With r2SCAN + T-matrix and Boltzmann transport, we obtain for Ru_Al in zinc-blende aluminum monophosphide (charge +1, no free-carrier scattering) (remark: this method missed its lab check on dopants that give free carriers; the defect's scattering is probably a little low) a lattice thermal conductivity at 300 K for a defect concentration of 1 × 10¹⁷ cm⁻³ of 106 W/(m·K), a lattice thermal conductivity at 300 K for a defect concentration of 1 × 10¹⁸ cm⁻³ of 104 W/(m·K), a kL (300 K, defect conc. 1e19 cm⁻³) of 90.0 W/(m·K), a κph (T = 300 K, N_def = 1 × 10²⁰ cm⁻³) of 49.4 W/(m·K) and a lattice part of the thermal conductivity at 300 K with 1 × 10²¹ defects per cm³ of 16.9 W/(m·K). With r2SCAN meta-GGA, we obtain for mode I cleavage on (111) in aluminium arsenide [F-43m] (cut between atomic planes 2.46 Å apart, with Al outermost on one side and As on the other) a bonds cut per unit area of the cleavage plane of 7.2 per nm² and a longitudinal elastic constant normal to the plane of 154 GPa. Calculations on H in place of one Co atom 0.9 Å below the Co/Si-terminated CoSi(100) surface (H sits at the side of the vacancy, whose formation is included) with rev-vdW-DF2 (remark: this method missed its lab check on pure metals) yield an energy change on moving the impurity to this site from an equivalent site 4.3 Å below the surface of -0.78 eV. With RPBE//rev-vdW-DF2, we obtain for the reaction Al(acac)(CH3)* → Al(CH3)* + acac* on Al/Cu-terminated θ-CuAl2(101) (acac: acetylacetonate) (remark: a much lower path may exist; DFT didn't follow the whole path) a barrier height from the adsorbed reactant to the transition state of 0.96 eV. With ωB97M-V/SMD//B3LYP-D4, we obtain for the aqueous cleavage of the Ge-Ge bond of Ge(OGeH3)(GeH3)2-GeH3 (a cluster model of germanium under its native oxide) by HF2⁻ (3 further explicit waters, etchant at 1 mol/L, direct path with no adduct) (remark: this method missed its lab check; the change with temperature is unreliable; ωB97M-V's barriers for Ge and SiGe are far above those from measured etch rates) a ΔG‡ at 80 °C (maximum rise in G from the reactants or any prior minimum) of 133.2 kJ mol⁻¹ and a log10(k_Eyring/s⁻¹) per bond at 80 °C with 1 mol/L etchant of -6.8. Calculations on the gas-phase reaction SiF4 + HBr → SiBrF3 + HF with transition-state theory with Eckart tunneling on PW6B95-D3(BJ)//ωB97X-D3(BJ) (remark: the same calculation in ωB97M-V missed its lab check on rates) yield a log10(k∞/cm³ molecule⁻¹ s⁻¹) at 100 °C of -34.9, a log10(k∞/cm³ molecule⁻¹ s⁻¹) at 200 °C of -30.1, a log10(k∞/cm³ molecule⁻¹ s⁻¹) at 300 °C of -26.9 and a log10(k∞/cm³ molecule⁻¹ s⁻¹) at 400 °C of -24.7. Calculations on the (Ca_Al + Ti_Al) complex in wurtzite aluminium nitride [P63mc] (charge -1, spin 1/2, about Cs symmetry, nucleus: Al with 4 N at 1.83 to 1.90 Å, 3.1 Å from the atom with the most spin, mean of 2 alike) with r2SCAN on HSE06 geometries (remark: the isotropic part lacks core polarization) yield an isotropic component of the aluminum-27 hyperfine interaction of 17.8 MHz and a ²⁷Al dipolar hyperfine coupling b (A∥ = a_iso + 2b) of 0.83 MHz. With BEEF-vdW on rev-vdW-DF2 geometries, we obtain for an ordered monolayer of the aminosilane C12H29NSi (O-H* + R-SiMe2(NMe2) → O-SiMe2R* + HNMe2, R = octyl) on hydroxylated α-phase Al2O3 (1-102) bearing 4.1/nm² terminal OH and 4.1/nm² bridging OH (remark: not checked against measurements; a small difference, which magnifies errors) a ΔE per added molecule (2.05 → 2.74 molecules/nm², ΔE < 0 favorable) of -0.4 eV. With r2SCAN meta-GGA, we obtain for a Ga atom (bonded to 4 O at 1.83 to 1.94 Å) in amorphous In-Ga-Zn oxide (In:Ga:Zn = 1:3:2) (defect-free, quenched sample 6) (remark: such values missed their lab check; a learned potential made the glass) a ⁷¹Ga QCC (C_Q) of 21.6 MHz and an electric field gradient asymmetry parameter of 0.05. Calculations on Cr_Al in nickel monoaluminide [Pm-3m] with PBEsol on r2SCAN geometries (remark: not checked against measurements) yield a heat of solution of chromium (references: bulk Cr and bulk Al) of 1.94 eV. Calculations on a single Ag adatom at an A step (with a square microfacet) of Ir(111) with transition-state theory on PBEsol with r2SCAN+rVV10's prefactor (remark: the same calculation in r2SCAN+rVV10 missed its lab check on barriers) yield a per-path rate constant for interlayer hopping down the step at 25 °C of 1.6e+09 s⁻¹, a per-path rate constant for interlayer hopping down the step at 100 °C of 6.1e+09 s⁻¹ and a per-path rate constant for interlayer hopping down the step at 250 °C of 2.8e+10 s⁻¹. Calculations on surface decomposition of SiHI2* to SiHI* + I* on the Si termination of Mo5Si3(110) with RPBE//rev-vdW-DF2 yield a barrier height from the adsorbed reactant to the transition state of 0.48 eV. Calculations on MgCp2 adsorbed on GaN(0001), with NH2 on three in four of the top Ga atoms and NH3 on the rest (coverage 0.95 per nm², intact) with r2SCAN+rVV10 (remark: the slab has an unscreened polarization field) yield a closest nonbonded contact between adsorbate H and surface N of 2.58 Å and a largest adsorption-induced change in Mg-C bond length of 0.012 Å. Calculations on a C atom (bonded to 3 H and In; one of 3 alike) of intact adsorbed InMe3 on hydroxylated (111) surface of MgO with a bridging OH coverage of 13.1 nm⁻² (coverage 1.09 per nm²) with HSE06 ΔSCF on r2SCAN+rVV10 geometries (remark: not checked against measurements) yield a C 1s core-electron binding energy shift (ΔCEBE) from C attached to 3 H and one In in gaseous Me3In of -2.48 eV. With ωB97M-V/SMD//B3LYP-D4, we obtain for the wet-etch intermediate for breaking the Sn-N bond of SnF3-NHSn(OH)3 (cluster model for the oxidised surface of Sn nitride) with aqueous HCl (3 further explicit waters, etchant at 1 mol/L, its parts already together, a path on which the metal first binds the new group; at this point: with the bond whole and a new group other than water on the metal) a Sn-N Wiberg bond order (bond to the leaving group) of 0.50, a central Sn atomic charge (IAO) of 1.92 e and an IAO atomic charge on the departing N atom of -0.95 e. With PBEsol on HSE06 geometries, we obtain for a Si dangling bond (backed by two Si and one O) (charge -1; 0.1 Å into the Si from the Si/SiO2 interface at the channel's lower face; nearest its centre are Si at 0.0 Å, O at 1.7 Å and Si at 2.4 Å) in a stack of ZrO2/SiO2/Si(001) (remark: atoms' shifts narrowly missed their lab check; one small model of the interface) a defect-induced O 1s core-level binding-energy shift without final-state effects, for an individual atom 4.0 Å from the defect centre of -0.17 eV, a defect-induced Si 2p core-level binding energy shift (initial-state approximation, mean of 3 atoms at 4.0 Å from the defect centre) of -0.31 eV, a defect-induced Si 2p core-level binding-energy shift without final-state effects, for an individual atom 4.1 Å from the defect centre of -0.28 eV, a defect-induced O 1s XPS binding energy shift in the initial-state approximation for the one atom of the lower-valued of 2 types located 4.2 Å from the center of the defect of -0.22 eV, a defect-induced O 1s XPS binding energy shift in the initial-state approximation for the one atom of the higher-valued of 2 types located 4.2 Å from the center of the defect of -0.15 eV and a defect-induced O 1s core-level binding-energy shift without final-state effects, for an individual atom 4.3 Å from the defect centre of -0.15 eV. Calculations on an isolated Bi adatom at a close-packed step edge of Ni(100) with transition-state theory on r2SCAN+rVV10 with RPBE's prefactor (remark: this method missed its lab check on barriers; the prefactor is assumed, and may be tenfold off) yield a step-edge exchange rate per path for adatom descent at 25 °C of 2.4e-05 s⁻¹, a step-edge exchange rate per path for adatom descent at 100 °C of 0.057 s⁻¹, a step-edge exchange rate per path for adatom descent at 250 °C of 410 s⁻¹ and a step-edge exchange rate per path for adatom descent at 400 °C of 56000 s⁻¹. Calculations on the (Y_La + V_O) complex in hexagonal lanthanum sesquioxide [P-3m1] (charge -1, spin 1/2, on the O site with 6 La at a mean 2.73 Å, about C1 symmetry, nucleus: La with 7 O at 2.36 to 2.84 Å, with the most spin) with DD-PBE0 on HSE06 geometries (remark: this charge is never the stable one; the defect's images may have set the spin's place; the isotropic part lacks core polarization) yield an isotropic hyperfine constant a_iso of ¹³⁹La of -8.64 MHz and an anisotropic ¹³⁹La hyperfine coupling constant b (A∥ = a + 2b) of 4.86 MHz. With PBEsol on r2SCAN geometries, we obtain for Ga_Ti in titanium(III) nitride [Fm-3m] (rich limits set by the pure elements or spontaneous vacancies, ignoring other compounds) (remark: not checked against measurements) a solution energy of Ga under Ti-rich conditions, relative to bulk Ga of 3.32 eV and a solution energy of Ga under N-rich conditions, relative to bulk Ga of 0.78 eV. Calculations on Ru on Ce's site in ceria (CeO2) with HSE06 hybrid DFT yield an emission linewidth at 300 K for hole capture by the +1 charge state of 0.69 eV. Calculations on the gas-phase dissociative electron attachment e⁻ + CoCp(CO)(NCMe) → CoCp(CO)⁻ + MeCN (NCMe: acetonitrile) with PBE0-D3(BJ)//ωB97X-D3(BJ) (remark: not checked against measurements; the double hybrid and the other functionals disagree; a ground state's spin is unsure) yield a thermochemical threshold Eth(0 K) of -0.37 eV. Calculations on the etch step *OH + *OH → *O + H2O(g) (H2O forming from OH and a neighbouring OH; once the site has reacted with 2 HCl) on adsorbate-free rutile SnO2(110) (1.29 nm² cell) with rev-vdW-DF2//r2SCAN+rVV10 (remark: not checked against measurements; a better way to the gas may need less; sensitive to the slab's thickness; the initial surface may have a lower form) yield an effective barrier (largest energy rise from an earlier to a later state along the pathway, including desorption) of 3.20 eV. With r2SCAN with half a core hole, we obtain for an O atom (neighbours Ga at 1.83 Å (which has 4 O), Ga at 1.89 Å (5 O), Ga at 2.01 Å (6 O)) in non-crystalline Ga2O3 (defect-free, quenched sample 6, 1 eV broadening, energy scale calibrated to ZnO's measured peak) (remark: not checked against measurements; a learned potential made the glass) an O K-edge σ_abs at peak 1 of 3 of 1.11 Mb, an absolute height of the 2nd of 3 peaks in the oxygen K-edge absorption spectrum of 1.05 Mb and an O K-edge absorption cross section at the 3rd of 3 peaks of 1.15 Mb. Calculations on TS2 of the aqueous In(OH)2(H2O)-PH2 + H2O reaction (In–P cleavage, cluster model of InP) (6 further explicit waters, in pure water, hydrolysis; at this point: In-P breaks) with ωB97M-V/SMD//B3LYP-D4 yield an In-P Wiberg bond order (bond to the leaving group) of 0.16, a central In atomic charge (IAO) of 1.53 e and an IAO atomic charge on the departing P atom of 0.10 e.